We ran r²SCAN on a (010) slab of Fe$_{3}$Al$_{2}$ in Fdd2, No. 43 (6.1 Å film) (remark: doubtful: it includes the strain energy of another functional's geometry) and found that its specific surface energy is 2.11 J m-2.

When a (100) slab of Mg$_{2}$HfGa$_{5}$ in I4/mmm, No. 139 (10.0 Å film) is calculated with r²SCAN, the specific surface energy is 0.97 J m-2.

When a (110) slab of Y$_{5}$NiAu$_{4}$ in P4/mmm, No. 123 (7.5 Å film) is calculated with SevenNet-l3i5 (machine-learned potential), the specific surface energy is 0.70 J m-2.

We ran r²SCAN on a (010) slab of ordered In$_{0.75}$Ga$_{0.25}$P$_{0.25}$As$_{0.75}$ in Cm, No. 8 (4.2 Å film) and found that its specific surface energy is 0.49 J m-2.

When a (100) slab of Co$_{3}$Pt$_{3}$Ni$_{2}$ in Immm, No. 71 (9.1 Å film) is calculated with HSE (remark: doubtful: it includes the strain energy of another functional's geometry), the specific surface energy is 1.87 J m-2.

We ran GGA-PBEsol on a (11-20) slab of ErCuGe in P6$_{3}$mc, No. 186 (4.2 Å film) and found that its specific surface energy is 1.49 J m-2.

We ran HSE03 on a (100) slab of Zr$_{2}$Co$_{2}$Au in P4/mbm, No. 127 (10.3 Å film) (remark: doubtful: it includes the strain energy of another functional's geometry) and found that its specific surface energy is 2.03 J m-2.

We ran AM05 on the (001) surface of Mn2Ni4Zn3 in C2/m (14.7 Å film) (remark: doubtful: it includes the strain energy of another functional's geometry) and found that its specific surface energy is 2.26 J m-2.

When a (010) slab of ScMoB$_{2}$ in Amm2, No. 38 (9.7 Å film) is calculated with rev-vdW-DF2 (remark: doubtful: it includes the strain energy of another functional's geometry), the specific surface energy is 3.35 J m-2.

When a (11-20) slab of Ti$_{4}$SnBiN$_{2}$ in P-6m2, No. 187 (6.4 Å film) is calculated with AM05 (remark: doubtful: it includes the strain energy of another functional's geometry), the specific surface energy is 1.57 J m-2.

When a (110) slab of Ca$_{2}$Hf$_{3}$O$_{8}$ in C2/m, No. 12 (10.9 Å film) is calculated with N12 (remark: doubtful: it includes the strain energy of another functional's geometry), the specific surface energy is 1.07 J m-2.

We ran GGA-PBEsol on a (100) slab of GdNi$_{4}$As$_{2}$ in P4$_{2}$/mnm, No. 136 (7.2 Å film) and found that its specific surface energy is 1.81 J m-2.